DFT results

Crystal & Symmetry & System & Theory & Remark & Result \\
\hline
α-cristobalite SiO₂(101) surface with 4.9 OCH₃ groups per nm² & - & C atom (in CH3; bonded to 3 H, and to C of the surface) of reacted AlMe3 (split into C2H6Al (on O) and C2H6 (with CH3 from the slab, with no bond to the surface)), at a coverage of 0.61/nm² & HSE06 ΔSCF on r2SCAN+rVV10 geometries & its lab check passed, but had no case like this; other products may be lower & C 1s binding energy (referenced to the vacuum level of the adsorbate-free surface, calibrated to one measured line) 289.15 eV \\
CuAu-I ordered In₀.₅Ga₀.₅As & P-4m2 & Ag_Ga, overall spin moment 0 μB when the defect charge is 0, 1 μB when it is -1 & r²SCAN & the spin is unsure; this method missed its lab check & acceptor ionization energy (0/−1) 0.09 eV; (0/−1) acceptor level below the conduction band 0.21 eV \\